DFT results

crystal; symmetry; system; theory; remark; result
GeO4Ti; #65; +1.5% [001] uniaxial strain, lateral dimensions fixed; BLYP; -; "energy relative to the unstrained cell 3.188 meV/atom; uniaxial stress, positive in tension 6.331 GPa"
HfZrHg2; P4mm; -; DFT-PBEsol; -; "density of states within about 0.2 eV of the Fermi level 0.887 states/eV per atom; mean Fermi velocity 3.647 10⁵ m/s"
Au4ScY; #12; -; PET-OMat-S (machine-learned potential); without LO-TO splitting; highest zone-center phonon 219 cm-1
Be3Hg3Se4Te2; #156; -; PET-MAD-S 1.6 (machine-learned potential); without LO-TO splitting; highest zone-center phonon 548 cm-1
AgHfTi; #129; -; MACE-MPA-0 (machine-learned potential); -; lowest optical phonon at the zone centre (negative if imaginary) 62.60 cm⁻¹
LiO6ScSn2; #146; in the LiAlSn2O6 lattice; DFT-r2SCAN; -; "lowest optical phonon at the zone centre (negative if imaginary) 190.8 cm⁻¹; mean electronic relative permittivity 3.952; long-wavelength refractive index (mean over directions) 1.988; birefringence (extraordinary less ordinary index) -0.033"
B19 MoRh; #51; -; DFT-r2SCAN; -; volume 15 Å³/atom
Mo2PSi; #31; -; PET-MAD-S 1.6 (machine-learned potential); without LO-TO splitting; highest zone-center phonon 435 cm-1
Cu2PtRu3Sc3Zr3; #44; -; PET-OMat-S (machine-learned potential); -; "shear modulus (Hill average) 46.23 GPa; Young's modulus (Hill average) 124.7 GPa; highest zone-centre vibration of the computed cell 261.3 cm⁻¹; energy of mixing from ScZrRuPt and ScZrRuCu in the F-43m structure -4.606 meV/atom; Poisson's ratio (Hill average) 0.349; longitudinal speed of sound in a polycrystal 4.914 km/s"
Cu3Si2; #166; shear strain of +3.38% between the [0001] and [1-100] directions; DFT-PBEsol; without LO-TO splitting; highest zone-center phonon 344 cm-1
AlCo2Si3; #224; -; DFT-r2SCAN; -; volume 13 Å³/atom
Ba3MgGe2; Pn-3m; -; DFT-r2SCAN; -; formation energy -0.4 eV/atom
Au3Pt2; #166; -; DFT-HSE06; -; density of states within about 0.2 eV of the Fermi level 0.347 states/eV per atom
AgMo4Pt3; #35; -; EAM (force field); -; volume 16 Å³/atom
LuO8V2Y; #82; -; DFT-r2SCAN; -; static dielectric constant 16
S4SnTe; #10; -; r²SCAN+rVV10; -; formation energy -0.3 eV/atom
AsIrLa; #109; +1% (100) biaxial strain; DFT-PBEsol; -; lowest optical phonon at the zone centre (negative if imaginary) 60.11 cm⁻¹
Y2GeS; R-3m; -; DFT (LDA); -; formation energy -1.6 eV/atom
AsBa2O6Sc; #225; -; G0W0+BSE; -; refractive index at 589 nm with excitons 2.103
Co4CuNi4Ru; #10; -; DFT-r2SCAN; -; "mean distance from Ru to its 12 nearest neighbours 2.533 Å; mean distance from Cu to its 12 nearest neighbours 2.529 Å"
BaCa3Se4; #123; pressure: 4 GPa; DFT (LDA); -; calculated smallest direct gap 1.369 eV
Cd2HgTe4Zn; #156; -; DFT-PBEsol; doubtful: the gap is so narrow that the bands may be inverted; hole mass (harmonic mean over directions) 0.070 m_e
As2Ga3InSb2; #38; -; DFT-PBEsol; -; lowest optical phonon at the zone centre (negative if imaginary) 33.10 cm⁻¹
AlCdMgPt2; #119; -; optPBE-vdW; -; formation energy -0.6 eV/atom